DFT results

With r²SCAN, we obtain for the Ti-H pair (Ti on Al's site and interstitial H) in Al (space group Fm-3m) (108-site supercell, 4.32 Å apart, sharing 1 host neighbour, H beside 4 Al) a relaxation volume change ΔV_rel on pairing of 0.0 Å^3, a maximum host-atom displacement of 0.14 Å, a QTAIM atomic charge q(Ti) of 0.91 e, a closest Ti-Al contact of 2.74 Å, an off-center displacement of Ti of 0.02 Å and a QTAIM atomic charge q(H) of -1.16 e.

With r²SCAN, we obtain for the Si_Cu + O_i defect complex in cubic Cu (space group Fm-3m) (108-site cell, d_pair = 4.02 Å, 1 host neighbor in common, CN(O–Cu) = 6) a relaxation volume change ΔV_rel on pairing of -0.4 Å^3, a maximum host-atom displacement of 0.22 Å, a QTAIM atomic charge q(Si) of 0.14 e, a closest Si-Cu contact of 2.40 Å, an off-center displacement of Si of 0.05 Å and a QTAIM atomic charge q(O) of -1.15 e.

Calculations on the Al_Rh + C_i defect complex in cubic Rh (space group Fm-3m) (supercell of 108 sites, pair distance 3.36 Å, 3 shared host neighbours, C with 6 neighbouring Rh) with r²SCAN yield a relaxation volume change ΔV_rel on pairing of -0.1 Å^3, a maximum host-atom displacement of 0.10 Å, a QTAIM atomic charge q(Al) of 2.06 e, a closest Al-Rh contact of 2.65 Å, an off-center displacement of Al of 0.04 Å and a QTAIM atomic charge q(C) of -0.55 e.

With r²SCAN, we obtain for the O-O pair (interstitial O) in Ru (space group P63/mmc) (96-site supercell, 3.10 Å apart, sharing no host neighbours, each O beside 4 Ru) a relaxation volume change ΔV_rel on pairing of -0.2 Å^3, a maximum host-atom displacement of 0.40 Å, a QTAIM atomic charge q(O) of -0.97 e and a closest O-Ru contact of 1.88 Å.

Calculations on the Al-O pair (Al on Mo's site and interstitial O) in Mo (space group Im-3m) (108-site supercell, 1.77 Å apart, sharing no host neighbours, O beside 5 Mo) with r²SCAN yield a relaxation volume change ΔV_rel on pairing of -2.4 Å^3, a maximum host-atom displacement of 0.24 Å, a QTAIM atomic charge q(Al) of 1.59 e, a closest Al-Mo contact of 2.60 Å, an off-center displacement of Al of 0.37 Å and a QTAIM atomic charge q(O) of -1.44 e.